At the WC level, the (111) surface of Cu3Ni (Pm-3m) (6.1 Å film) shows a calculated band gap of 0.0 eV. Experiment gives bulk Cu0.75Ni0.25 (alloy, Fm-3m) a band gap of 0 eV (metallic, no gap).
At the PBEsol level, the In2GaAsSb2(010) surface (Imm2) (film thickness 8.6 Å) shows a calculated band gap of 0.0 eV.